crystal; symmetry; system; functional; result
KNa2Sb (110); Fm-3m, No. 225; 8.2 Å film; vdW-DF-cx; ionization energy 2.8 eV
TiWCu; P4/nmm; -; r2SCAN; "mean density of states in a window of roughly ±0.4 eV centred on E_F 0.516 states/eV per atom; modulus of rigidity (Hill average) 90.28 GPa; Hill-averaged Young's modulus 234.4 GPa; single-crystal elastic constant C11 320.6 GPa; single-crystal elastic constant C12 144.8 GPa; single-crystal elastic constant C13 125.4 GPa"
TaPd3; P21/m, No. 11; point defect Cu_Pd (site 4 of 4), 1 in 24; r2SCAN; "a-axis length 4.857 Å; unit-cell parameter b 5.470 Å; c-axis lattice parameter 9.270 Å; average bond length at the dopant site (12 nearest neighbors) 2.754 Å; volume change per atom -0.480 %"
Bi2ScAlO6; R3, No. 146; -; SevenNet-0 (machine-learned potential); bulk modulus B_0 102 GPa